Calculated properties

rutile (titania), point defect Rh_Ti, charge 0, spin 1/2, about C2h symmetry, nucleus: Ti with 6 O at 1.92 to 1.99 Å, 3.58 Å from the atom with the most spin, mean of 4 alike; DD-PBE0 on HSE06 geometries (remark: hardly checked against measurements for such a metal); ⁴⁷Ti isotropic hyperfine coupling constant 0.67 MHz; axial component of the ⁴⁷Ti hyperfine tensor, (A∥ − a_iso)/2 -0.06 MHz
N vacancy close to the Si3N4/Al0.25Ga0.75N interface for the two polar orientations of Al0.25Ga0.75N, 5.3 Å into the amorphous Si3N4 from interface 2, the N face, (000-1), of Al0.25Ga0.75N against Si3N4, total charge +2, reaction: H in the N vacancy → the vacancy + H on a nearby anion; HSE06 + transition-state theory with a kT/h prefactor (remark: one path at one site in one model; a route with other bond changes is lower; not checked against measurements); log10 kf (kf in s⁻¹, ZPE-corrected) at 125 °C -8.5; log10 kf (kf in s⁻¹, ZPE-corrected) at 400 °C 0.5
a free-standing (010) film of 6 cation layers cut from polar orthorhombic (Pca21) Hf0.5Zr0.5O2, polar axis c, Hf and Zr in alternate planes, with 2 H2O taken up on each face per 27 Å² cell; r2SCAN on r2SCAN+rVV10 geometries (remark: the same calculation in r2SCAN+rVV10 missed its lab check); surface energy γ (mean of both faces, relative to the crystal and free H2O at 0 K) -0.2 J m⁻²
amorphous mixed oxide of indium, gallium and zinc in the atomic proportions 3:1:1, O atom (bonded to 2 In, 1 Ga and 1 Zn; 2.64 Å from the defect) at an O vacancy with one H 3.6 Å away (charge -1; as H on metal; the missing O was bonded to 2 In and 1 Zn; the metals nearest to the vacant site are In at 1.6 Å, In at 2.1 Å, In at 2.2 Å, Zn at 2.6 Å and Zn at 3.1 Å); HSE06 on r2SCAN geometries (remark: such values missed their lab check; a learned potential made the glass; it may ionize in a larger cell; metals trap two of the electrons, and in HSE06 such forms are almost never as stable as charge +1); nuclear quadrupole coupling constant C_Q of ¹⁷O -0.79 MHz